- Mg2FeV3O11 in P-1, No. 2: r²SCAN+U electron mass (along c) 5.3 m_e